Crystal	Symmetry	Case	Theory	Incompressibility [GPa]	expt.
Ni3SnBi	P-6m2	-	MACE-MPA-0 (machine-learned potential)	106	-
InGaAl2Se6	R3	-	SevenNet-l3i5 (machine-learned potential)	56	-
rutile PbO2	-	-	PBE	112	bulk modulus 170 GPa
Zn2SSe	R3m	-	PET-OMat-S (machine-learned potential)	61	-
AuCd	Pm-3m	lattice parameters set to AuZn values	r2SCAN	274	-
Ba4Al2TaNbO12	I4/mmm	-	r²SCAN+rVV10	177	-
beta-tin Si	-	-	PBEsol	116	Si (Fd-3m): bulk modulus 98.8 GPa (300 K)
FePd	P6_3/mmc	-	EAM (force field)	160	-
InAlAsSb	Pmm2	-	PBE+D3(BJ)	54	-
Ag3Sn	Pm-3m	-	PET-OMAD-S (machine-learned potential)	109	-
Y3Sc4N7	R-3m	R-3m-type order, 43% pairs of dissimilar atoms	PET-MAD-S 1.6 (machine-learned potential)	166	-
AsSb3STe5	R3m	-	MACE-MPA-0+D3(BJ) (machine-learned potential)	41	-